Compound, Case, Method, Result
In-doped zinc-blende Al0.75Sc0.25N (12.5% of cations replaced), "fully relaxed, single Al30Sc12In6N48 SQS", r2SCAN+rVV10, CN_eff(Al) 4.0; average bond length of Al 1.912 Å; CN_eff(Sc) 4.0; average bond length of Sc 2.071 Å; CN_eff(In) 4.0; average bond length of In 2.133 Å
"(Mg, O)-codoped zb-AlN (Mg on 4.17% of cation sites, O on 4.17% of anion sites)", "fully relaxed, single Al46Mg2N46O2 SQS", r2SCAN+rVV10, CN_eff(Al) 4.0; average bond length of Al 1.888 Å; CN_eff(Mg) 4.0; average bond length of Mg 2.021 Å; CN_eff(N) 4.0; average bond length of N 1.890 Å
"aluminum and silicon co-doped monoclinic ZrO2 (P21/c) on 12.5% and 6.25% of cation sites respectively, with 3.12% of O sites vacant for charge compensation", "fully relaxed, single Zr26Al4Si2O62 SQS", r2SCAN+rVV10, CN_eff(Al) 5.0; average bond length of Al 1.884 Å; CN_eff(Zr) 6.3; average bond length of Zr 2.119 Å; CN_eff(Si) 4.6; average bond length of Si 1.738 Å
In-doped rocksalt Al0.75Sc0.25N with 4.17% of the cation sites substituted, "fully relaxed, single Al34Sc12In2N48 SQS", r2SCAN+rVV10, CN_eff(Al) 5.8; average bond length of Al 2.064 Å; CN_eff(Sc) 5.9; average bond length of Sc 2.160 Å; CN_eff(In) 5.9; average bond length of In 2.183 Å
"monoclinic (P21/c) Hf0.5Zr0.5O2 with Al on 3.12% of the cation sites, Y on 3.12% of the cation sites and compensating vacancies on 1.56% of the O sites", "stress-free, one quasi-random Hf15Zr15AlYO63 cell", r2SCAN+rVV10, CN_eff(Al) 4.9; average bond length of Al 1.908 Å; CN_eff(Hf) 6.7; average bond length of Hf 2.125 Å; CN_eff(Zr) 6.6; average bond length of Zr 2.137 Å
"Sc-substituted AlN in the layered hexagonal phase, kept flat, with Sc at 41.7% cation-site occupancy", "-2% biaxial strain relative to the wurtzite phase's (0001) plane, one Al28Sc20N48 SQS cell", r2SCAN+rVV10, CN_eff(Al) 3.3; average bond length of Al 1.825 Å; CN_eff(Sc) 4.1; average bond length of Sc 2.015 Å; CN_eff(N) 3.4; average bond length of N 1.885 Å
rock-salt AlN co-doped with 8.33 at.% Zn and 4.17 at.% Ta (cation basis), "fully relaxed, single Al42Zn4Ta2N48 SQS", r2SCAN+rVV10, CN_eff(Al) 5.9; average bond length of Al 2.027 Å; CN_eff(Ta) 5.9; average bond length of Ta 2.063 Å; CN_eff(Zn) 5.9; average bond length of Zn 2.128 Å
zinc blende AlN with Hf on 18.8% of the cation sites and compensating vacancies on 6.25% of the cation sites, "stress-free, one quasi-random Al36Hf9N48 cell", r2SCAN+rVV10, CN_eff(Al) 4.0; average bond length of Al 1.896 Å; CN_eff(Hf) 4.0; average bond length of Hf 2.060 Å; CN_eff(N) 3.6; average bond length of N 1.916 Å
rock salt AlN with Sc on 50% of the cation sites, "stress-free, one quasi-random Al24Sc24N48 cell", r2SCAN+rVV10, CN_eff(Al) 5.8; average bond length of Al 2.093 Å; CN_eff(Sc) 5.9; average bond length of Sc 2.182 Å; CN_eff(N) 5.8; average bond length of N 2.133 Å
"monoclinic (P21/c) HfO2 with Al on 12.5% of the cation sites, Ge on 6.25% of the cation sites and compensating vacancies on 3.12% of the O sites", "stress-free, one quasi-random Hf26Al4Ge2O62 cell", r2SCAN+rVV10, CN_eff(Al) 4.9; average bond length of Al 1.883 Å; CN_eff(Hf) 6.4; average bond length of Hf 2.109 Å; CN_eff(Ge) 5.1; average bond length of Ge 1.871 Å
rock-salt Al0.67Sc0.33N co-doped with 4.17 at.% Zn and 4.17 at.% Ti (cation basis), "fully relaxed, single Al28Sc16Ti2Zn2N48 SQS", r2SCAN+rVV10, CN_eff(Al) 5.8; average bond length of Al 2.072 Å; CN_eff(Sc) 5.9; average bond length of Sc 2.165 Å; CN_eff(Zn) 5.8; average bond length of Zn 2.179 Å
Al-doped antipolar orthorhombic Pbca HfO2 with 6.25% Al on the cation sites and 1.56% charge-compensating O vacancies on the O sites, "-1% biaxial strain relative to the polar phase's (111) plane, lowest-energy orientation for this phase, one Hf30Al2O63 SQS cell", r2SCAN+rVV10, CN_eff(Al) 5.8; average bond length of Al 1.962 Å; CN_eff(Hf) 6.7; average bond length of Hf 2.120 Å; CN_eff(O) 3.4; average bond length of O 2.107 Å